DFT results

formula; case; functional; remark; result
anatase TiO2 (I41/amd) with Ta on 6.25% of the Ti sites (1.8×10²¹ cm⁻³); periodic array of neutral dopants, at the undoped r2SCAN lattice, no spin-orbit coupling; LAK on r2SCAN geometries; the same calculation in HSE06 missed its lab check; "Fermi level position above the VBM 3.331 eV; optical effective mass of electrons m*_opt 1.13 mₑ; unscreened plasma frequency 1.49 eV"
niobium-doped In2O3 (Ia-3) containing 4.8×10²⁰ cm⁻³ of substitutional Nb_In (1.56% of that sublattice); periodic array of neutral dopants, site beside 6 O, at the undoped r2SCAN lattice, site symmetry 2, no spin-orbit coupling; LAK on r2SCAN geometries; "the same calculation in HSE06 missed its lab check; the Fermi level is uncertain"; "Fermi level position above the VBM 3.097 eV; shift of the absorption edge to higher energy 1.192 eV"
MgZnO2 (Pmc21) with Ce on 6.25% of the Zn sites (1.3×10²¹ cm⁻³); ordered alloy, periodic array of neutral dopants, at the undoped r2SCAN lattice, no spin-orbit coupling; r²SCAN; "the same calculation in HSE06 missed its lab check; dopant states pin the Fermi level, so the carrier count is an estimate"; "Fermi level position above the VBM 3.673 eV; shift of the absorption edge to higher energy 1.028 eV; optical effective mass of electrons m*_opt 0.530 mₑ; unscreened plasma frequency 1.71 eV"
Zn2SnO4 (P4122) with Al on 6.25% of the Zn sites (1.5×10²¹ cm⁻³); periodic array of neutral dopants, site beside 6 O, at the undoped r2SCAN lattice, site symmetry 2, no spin-orbit coupling; HSE06 on r2SCAN geometries; this method missed its lab check; "Fermi level position above the VBM 4.465 eV; shift of the absorption edge to higher energy 1.238 eV; optical effective mass of electrons m*_opt 0.450 mₑ; unscreened plasma frequency 2.17 eV"
Zn2SnO4 (P4122) with Sb on 6.25% of the Zn sites (1.5×10²¹ cm⁻³); periodic array of neutral dopants, site beside 4 O, at the undoped r2SCAN lattice, site symmetry 2, no spin-orbit coupling; TASK on r2SCAN geometries; "the same calculation in HSE06 missed its lab check; the Fermi level is uncertain"; "Fermi level position above the VBM 4.219 eV; shift of the absorption edge to higher energy 1.325 eV"
rhenium-doped R3m InGaZnO4 with a dopant concentration of 1.4×10²¹ cm⁻³ (11.1% of the zinc sites); crystal with Ga and Zn in separate layers, periodic array of neutral dopants, at the undoped r2SCAN lattice, site symmetry 1, no spin-orbit coupling; r²SCAN; "the same calculation in HSE06 missed its lab check; another form is close in energy, and other methods may prefer it"; "Fermi level position above the VBM 3.199 eV; shift of the absorption edge to higher energy 1.447 eV; optical effective mass of electrons m*_opt 0.499 mₑ; unscreened plasma frequency 1.94 eV"
cubic BN (F-43m) with Ge at 1.56% of the B positions and a dopant density of 1.3 × 10²¹ /cm³; periodic array of neutral dopants, at the undoped r2SCAN lattice, no spin-orbit coupling; TASK on r2SCAN geometries; the same calculation in HSE06 missed its lab check; "Fermi level position above the VBM 5.830 eV; optical effective mass of electrons m*_opt 0.400 mₑ; unscreened plasma frequency 2.14 eV"
C-doped InN (P63mc, 6.25% of In sites substituted, 2.0×10²¹ cm⁻³); periodic array of neutral dopants, at the undoped r2SCAN lattice, site symmetry m, no spin-orbit coupling; TASK on r2SCAN geometries; "the same calculation in HSE06 missed its lab check; the host is distorted throughout the cell; the Fermi level is uncertain"; "Fermi level position above the VBM 2.190 eV; shift of the absorption edge to higher energy 1.879 eV"
InGaZnO4 (R3m) with P on 11.1% of the Ga sites (1.4×10²¹ cm⁻³); crystal with Ga and Zn in separate layers, periodic array of neutral dopants, at the undoped r2SCAN lattice, site symmetry m, no spin-orbit coupling; LAK on r2SCAN geometries; "the same calculation in HSE06 missed its lab check; another form is close in energy, and other methods may prefer it"; "Fermi level position above the VBM 3.750 eV; shift of the absorption edge to higher energy 1.775 eV; optical effective mass of electrons m*_opt 0.635 mₑ; unscreened plasma frequency 2.43 eV"
antimony-doped R3m InGaZnO4 with a dopant concentration of 1.4×10²¹ cm⁻³ (11.1% of the zinc sites); crystal with Ga and Zn in separate layers, periodic array of neutral dopants, at the undoped r2SCAN lattice, site symmetry m, no spin-orbit coupling; LAK on r2SCAN geometries; "the same calculation in HSE06 missed its lab check; another form is close in energy, and other methods may prefer it"; "Fermi level position above the VBM 3.541 eV; shift of the absorption edge to higher energy 1.574 eV; optical effective mass of electrons m*_opt 0.516 mₑ; unscreened plasma frequency 1.91 eV"
Zn2SnO4 (P4122) with Ti on 3.12% of the Zn sites (7.7×10²⁰ cm⁻³); periodic array of neutral dopants, site beside 6 O, at the undoped r2SCAN lattice, no spin-orbit coupling; r²SCAN; the same calculation in HSE06 missed its lab check; "Fermi level position above the VBM 2.981 eV; shift of the absorption edge to higher energy 0.970 eV; optical effective mass of electrons m*_opt 0.418 mₑ; unscreened plasma frequency 1.60 eV"
bromine-doped In2O3 (Ia-3) containing 9.5×10²⁰ cm⁻³ of substitutional Br_O (2.08% of that sublattice); periodic array of neutral dopants, at the undoped r2SCAN lattice, no spin-orbit coupling; HSE06 on r2SCAN geometries; this method missed its lab check; "Fermi level position above the VBM 3.730 eV; shift of the absorption edge to higher energy 1.156 eV; optical effective mass of electrons m*_opt 0.370 mₑ; unscreened plasma frequency 1.89 eV"